compound; space group; case; theory; remark; result
amorphous InGaZnO_x (In/Ga/Zn molar ratio 2/1/3); -; "Zn atom (bonded to 4 O; to 5 O without the defect; 2.31 Å from the defect) at an O vacancy (charge 0; the missing O was bonded to 2 In and 1 Zn; nearest metals In at 2.0 Å, Zn at 2.3 Å, In at 2.6 Å, Zn at 2.6 Å and In at 3.0 Å)"; r2SCAN; "such values missed their lab check; a learned potential made the glass; it may ionize in a larger cell"; "quadrupole coupling C_Q of ⁶⁷Zn -21.1 MHz; field-gradient asymmetry η 0.23"
hafnium diboride; P6/mmm; Ti_i diffusion; optB86b-vdW on r2SCAN geometries; "not checked against measurements; may not be converged with the cell's size"; solution energy at the highest saddle (against bulk Ti) 12.83 eV
rearranged form of bare monoclinic HfO2(001), then modified (added HCl: 11.4 per nm²); -; recoil ejection of H2O from the surface, H2O launched as a whole with 1.796 eV along the outward normal, its O having 1 bond to surface Hf and lying 2.31 Å below the outermost atom, 1.06 nm² surface cell, T = 0 K, single trajectory; r2SCAN molecular dynamics; may be off, as the trajectory didn't conserve energy well; "rise of the H2O (at 11.8 fs) 0.51 Å; rise of the H2O (at 25.3 fs) 1.04 Å; rise of the H2O (at 40.3 fs) 1.52 Å; rise of the H2O (at 59.8 fs) 2.02 Å; rise of the H2O (at 85.3 fs) 2.51 Å; rise of the H2O (at 119.8 fs) 3.02 Å"
NH-terminated TiN(111) (1 ML of NH on the sites of the next N layer); -; "Br atom (no bond to the surface; accepting 3 H bonds from N) of reacted HBr (split into Br (with no bond to the surface) and H (on N)), θ = 1.08 nm⁻²"; RPBE ΔSCF on r2SCAN+rVV10 geometries; "its lab check passed, but had no case like this; an idealized termination; other products may be lower"; core-level Br 3d5/2 binding energy (from the Fermi level, calibrated to one measured line) 67.58 eV
the reaction WOF* → WF* + O* on Si-terminated tetragonal WSi2(112) precovered with 9.6 F per nm²; -; 1.24 nm² cell; harmonic transition-state theory on RPBE//rev-vdW-DF2; "the surface itself rearranges; the barrier may be too high, as the path starts above the reactants' lowest state; may include a further rebuilding of the surface"; log10 of the backward rate constant in s⁻¹ (300 °C, per site at unit coverages) 1.2
LaAlO3 (amorphous); -; reaction Al-O + H2 → Al-H + H-O of one molecule with one Al-O bond, at one typical 1.76 Å bond of the attacked AlO4 unit, leaving O shared by 2 Al and 1 La, its other bonds at 113° and 125° to this one; r2SCAN on r2SCAN+rVV10 geometries; "not checked against measurements; a learned potential made the glass; other bonds change too; the search is unsure in glasses with a metal"; energy of the molecule beside the bond before it reacts (relative to the free gas and the empty glass) 1.07 eV
zirconium monocarbide; Fm-3m; vacancy-mediated migration of Nb, replacing zirconium, with a zirconium-site vacancy as its partner; optB86b-vdW on r2SCAN geometries; not checked against measurements; solute-vacancy binding energy (positive if they attract) 0.22 eV
3C-carborundum; F-43m; Cr_Si defect, 3C polytype, charge 0, spin 1, about Td symmetry, nucleus: C with 4 Si at 1.89 Å, 3.62 Å from the atom with the most spin, mean of 12 alike; r2SCAN on HSE06 geometries; in a test radical the isotropic part was over 25% off the all-electron value; "isotropic ¹³C hyperfine coupling a 0.13 MHz; axial ¹³C hyperfine coupling b (A∥ = a + 2b) 0.46 MHz"
CuAl; C2/m; interstitial N next to a vacancy of Al, vacancy on the 4i Al site whose nearest neighbor is Cu at 2.43 Å, cell with β = 125°; LAK + defect scattering theory; "not checked against measurements; less reliable, as a host atom has left its site; probably only metastable against splitting into two defects"; residual resistivity in the dilute limit (averaged over directions) 25.1 μΩ cm per at.%
reactant complex of the gas-phase oxidative addition Rh(acac) + H2S → RhH(acac)(SH); -; "triplet; acac: acetylacetonate"; ωB97X-D3(BJ); a ground state's spin is unsure; entropy at 298 K and 1 bar relative to the separated reactants -135.8 J/(mol K)
diamond-cubic germanium; -; Ir_Ge defect, lowest-energy configuration for each charge state; HSE06; the spin is unsure; "lowest principal value of the elastic dipole (positive if it expands the crystal) (charge -1, Fermi level at the valence band top) -7.3 eV; middle principal value of the elastic dipole (positive if it expands the crystal) (charge -1, Fermi level at the valence band top) -5.9 eV; highest principal value of the elastic dipole (positive if it expands the crystal) (charge -1, Fermi level at the valence band top) 8.1 eV"
breaking of the Si-N bond by H2F3⁻(aq) in SiN_x modeled as the cluster Si(NHSiH3)2(NH2)-NH2; -; associative attack at 1 molar etchant, with 3 more water molecules included explicitly; LC-ωPBE-D3(BJ)/SMD//B3LYP-D4; "this method missed its lab check; the change with temperature is unreliable; another path, with a much lower barrier, may be taken instead; a deeper minimum may come first, from which it would be higher; ωB97M-V's Si-N barriers are far below those from measured etch rates"; log10 of the Eyring rate per bond in s⁻¹ (80 °C, 1 mol/L of etchant) 9.0
initially clean beta-Si3N4(10-10) after adsorption of 0.8 × 10¹⁴ HBr molecules/cm²; -; 1.32 nm^2 surface supercell; r2SCAN+rVV10; a rebuilt layer, which a real surface needn't reach; "mean Bader charge before the modification (surface Si bonded to 1 Br of the added atoms) 3.12 e; mean Bader charge after the modification (surface Si bonded to 1 Br of the added atoms) 3.13 e; mean length of the intact back bonds to N before the modification (surface Si bonded to 1 Br of the added atoms) 1.644 Å; mean length of the intact back bonds to N after the modification (surface Si bonded to 1 Br of the added atoms) 1.720 Å"
2H-MoS2 (P63/mmc) with Os on 4.17% of the Mo sites (7.7×10²⁰ cm⁻³); -; bulk layered crystal, periodic array of neutral dopants, at the undoped r2SCAN+rVV10 lattice, site symmetry mm2, no spin-orbit coupling; LAK on r2SCAN+rVV10 geometries; not checked against measurements; "energy of the conduction valley at K relative to the band edge (undoped host) 0.039 eV; change on doping in the energy of the conduction valley at K relative to the band edge 0.006 eV"
SiO2 on Si0.5Ge0.5(001) biaxially strained to the Si lattice constant; -; "Si atom (bonded to 1 O at 1.68 Å, 1 Ge at 2.41 Å and 2 Si at 2.41 to 2.58 Å; 1.4 Å from the defect's centre; 0.4 Å into the Si0.5Ge0.5 from the interface) at an O vacancy (charge 0; 0.7 Å into the amorphous SiO2 from the interface) in a stack"; HSE06 ΔSCF; "atoms' shifts narrowly missed their lab check; one small model of the interface; the alloy is an ordered stand-in; the frozen core made Si's shifts 12% too large in test molecules"; core-level Si 2p binding-energy shift (relative to the same atom without the defect) -0.45 eV
α-cristobalite SiO2(101) with 2.4 OSiMe3 and 2.4 OH per nm²; -; "C atom (in a molecule with no bond to the surface; bonded to H, C and N; 0.2 Å above the adsorbate-free surface's top heavy atom) of intact adsorbed imidazole, coverage 0.61 per nm²"; r2SCAN ΔSCF on r2SCAN+rVV10 geometries; "not checked against measurements; one of several forms of this termination"; "core-level C 1s binding-energy shift (relative to C bonded to H, C and N in gaseous imidazole, 1.37 and 1.37 Å from its heavy neighbours) -0.44 eV; initial-state part of the C 1s shift (relative to C bonded to H, C and N in gaseous imidazole, 1.37 and 1.37 Å from its heavy neighbours) 0.51 eV; final-state (screening) part of the C 1s shift (relative to C bonded to H, C and N in gaseous imidazole, 1.37 and 1.37 Å from its heavy neighbours) -0.95 eV"
Sc2O3 (amorphous); -; one Ar atom, at the bottleneck of one simulation cell, centered 1.19 Å from the nearest atom of the unperturbed glass, shortest guest–host contact Ar···Sc 2.52 Å; r2SCAN on r2SCAN+rVV10 geometries; "not checked against measurements; a learned potential made the glass; bonds of the glass change; what the saddle joins is unconfirmed; a lower path may be missing; the top is approximate, as no saddle converged"; "barrier to permeation (highest point of the easiest path through the glass, relative to the free gas) 5.37 eV; barrier to diffusion (highest point of the easiest path through the glass, relative to the lowest site) 3.54 eV"
second intermediate in the cleavage of the Si–Ge bond of the SiGe cluster model SiH(GeH3)2-GeH3 by NH2O⁻ in aqueous solution; -; "3 further explicit waters, etchant at 1 mol/L, associative path; at this point: with the bond broken and a new group on the center"; B3LYP-D4/C-PCM; -; "Si-Ge distance (bond to the leaving group) 3.157 Å; Si-O distance (new bond) 1.729 Å; angle between the new bond and the bond to the leaving group 164 degrees"
gas-phase dissociative ionization e⁻ + SnCl2(NEtMe) → SnCl(NEtMe) + Cl⁺ + 2 e⁻; -; -; CCSD(T)//ωB97X-D3(BJ); not checked against measurements; thermochemical threshold energy at 0 K 15.00 eV
Cl transfer to the surface (AlCl3* → AlCl2* + Cl*) on the Al-terminated Al3Ta(110) slab with a preadsorbed I layer of 5.7 atoms nm⁻²; -; cell cross-section 1.4 nm^2; optB88-vdW//rev-vdW-DF2; "the same calculation in rev-vdW-DF2 missed its lab check on clean surfaces' barriers; any barrier to entering the layer is left out"; energy of the transition state relative to the gas-phase reactant -0.63 eV
fluorinated (-111) surface of monoclinic ZrO2 with 18.0 F atoms per nm²; -; "reaction Zr(hfac)2* + F* + Hhfac(g) → Zr(hfac)3* + HF(g) at a top Zr atom (originally bonded to 6 F; already out on the surface, 6.4 Å from its lattice site), 1.33 nm² cell of a rebuilt version of the surface"; HSE06-D3(BJ)//r2SCAN+rVV10; "not checked against measurements; crowded by its periodic images; the surface has many rebuilt forms, and lower ones may exist; the surface is metastable, as it has a lower form"; reaction energy of the ligand's uptake 0.35 eV
Ir(111) (clean surface); -; ordered monolayer of the phosphonic acid C7H9O3P (R-PO(OH)2 → RPO3H* + ½ H2, R = benzyl), surface density 4.49 molecules per nm², 2 in each cell; BEEF-vdW on rev-vdW-DF2 geometries; "not checked against measurements; a thicker slab probably binds a little more strongly"; reaction energy per molecule (from the uncoated surface and the gas, negative if favourable) -0.68 eV
reaction MoCp(CO)2(NO)* → Mo(cyclo[CCHCHCHCH])(CO)2(NO)* + H* on Mo(110) precovered with 6.8 O per nm²; -; cell cross-section 1.75 nm^2; harmonic transition-state theory on RPBE//rev-vdW-DF2; "an adsorbed state may be short-lived; the barrier may be too high, as the path starts above the reactants' lowest state; may be too fast, as any rise to the separated fragments isn't counted"; "log10 of the forward rate constant in s⁻¹ (200 °C) -5.0; log10 of the forward rate constant in s⁻¹ (300 °C) -1.7; log10 of the forward rate constant in s⁻¹ (400 °C) 0.6"
amorphous InGaZnO_x (In/Ga/Zn molar ratio 3/1/1); -; "In atom (bonded to 6 O; 3.25 Å from the defect) at an O vacancy with one H 2.8 Å away (charge -1; as H on metal; the missing O was bonded to 3 In; the metals nearest to the vacant site are In at 1.6 Å, In at 1.8 Å, In at 2.3 Å, In at 3.2 Å and Ga at 3.6 Å)"; r2SCAN; "such values missed their lab check, which had only other elements; a learned potential made the glass; it may ionize in a larger cell; metals trap two of the electrons, and in HSE06 such forms are almost never as stable as charge +1"; "quadrupole coupling C_Q of ¹¹⁵In 185 MHz; field-gradient asymmetry η 0.56"
wurtzite gallium(III) nitride; P63mc; Fe_Ga–Li_Ga center, charge -2, spin 5/2, about Cs symmetry, nucleus: Fe with 4 N at 1.88 to 2.02 Å, part of the defect and with the most spin; DD-PBE0 on HSE06 geometries; -; net spin on the atom (in its Voronoi cell) 4.039 electrons
amorphous In-Zn mixed oxide with a molar In-to-Zn ratio of 1:5; -; "In atom (bonded to 5 O; 2.50 Å from the defect) at interstitial H (charge +1; as a hydroxyl; nearest metals In at 2.5 Å, Zn at 2.5 Å, Zn at 2.6 Å, Zn at 2.8 Å and Zn at 2.8 Å)"; LAK on r2SCAN geometries; "such values missed their lab check, which had only other elements; a learned potential made the glass; includes a lasting rearrangement of the glass"; quadrupole coupling C_Q of ¹¹⁵In 232 MHz
β-gallia; C2/m; Sn_Ga–V_Ga center, charge 0, spin 1, on the Ga site with 4 O at a mean 1.84 Å and the Ga site with 4 O at a mean 1.84 Å, about C2h symmetry, nucleus: Ga with 6 O at 1.92 to 2.08 Å, 1.98 Å from the atom with the most spin, mean of 4 alike; DD-PBE0 on HSE06 geometries; the isotropic part lacks core polarization; "isotropic ⁶⁹Ga hyperfine coupling a -41.5 MHz; axial ⁶⁹Ga hyperfine coupling b (A∥ = a + 2b) -0.30 MHz"
the reaction RhCl3* → RhCl2* + Cl* on Rh(111) precovered with 7.0 CH3 per nm²; -; 1.01 nm² cell; r2SCAN+rVV10//rev-vdW-DF2; "the same calculation in rev-vdW-DF2 missed its lab check on clean surfaces' barriers; the saddle has no imaginary mode on a rigid slab; the slab's lower magnetic state isn't used"; "activation barrier from the adsorbed reactant 0.66 eV; energy of the transition state relative to the gas-phase reactant -3.20 eV"
amorphous InGaZnO_x (In/Ga/Zn molar ratio 4/1/1); -; "nearest metal to an H on metal at an O vacancy holding one H (charge -1; with two electrons trapped on metals)"; HSE06 ΔSCF on r2SCAN geometries; "not checked against measurements; a learned potential made the glass; without the cell's charged background, about 0.2 eV higher per unit of positive charge; most sites may ionize in a larger cell; some sites include a lasting rearrangement of the glass; most sites are probably less stable than at charge +1"; "core-level Zn 2p binding-energy shift (relative to its element's mean in the defect-free film, mean over 6 sites where that is Zn) -0.11 eV; core-level Zn 2p binding-energy shift (relative to its element's mean in the defect-free film, lowest of 6 sites where that is Zn) -0.40 eV; core-level Zn 2p binding-energy shift (relative to its element's mean in the defect-free film, highest of 6 sites where that is Zn) 0.52 eV"
single interstitial Rh atom in a-SrTiO3; -; energetically preferred site of each cell, arithmetic mean over cells; DD-PBE0 on r2SCAN geometries; "not checked against measurements; a learned potential made the glass"; "transition level above valence band (+3/+2) 2.35 eV; transition level above valence band (+2/+1) 2.64 eV; transition level above valence band (+1/-1) 4.08 eV"
sapphire (aluminium oxide); -; Si_Al–H_i center, spin-polarized, total moment 1 μB at charge state +1 and 0 μB at charge state 0, not the lowest-energy structure but a metastable one at charge state 0; DD-r2SCAN; one charge is never the lowest (negative U); "mass-weighted displacement ΔQ between the charge states (+1/0) 2.63 amu^½ Å; largest displacement of an atom between the charge states (+1/0) 0.30 Å"
Si(100)-(2×1), with one Br on each dimer atom; -; one impact of a neutral 25 eV Ar atom, incident along the normal, aimed at a point 0.1 Å from the middle of the widest gap between the top atoms, on a line that passes 1.90 Å from Si 1.2 Å below the top and 0.15 Å from Si 2.5 Å below the top, slab at 0 K, depths below the host's highest atom, negative above it; r2SCAN molecular dynamics; "the slab is thin for this impact; one trajectory, not a mean"; "depth of the projectile (at 1.2 fs) -5.02 Å; depth of the projectile (at 7.1 fs) -4.37 Å; depth of the projectile (at 13 fs) -3.72 Å; depth of the projectile (at 19 fs) -3.07 Å; depth of the projectile (at 25.1 fs) -2.42 Å; depth of the projectile (at 31.4 fs) -1.77 Å"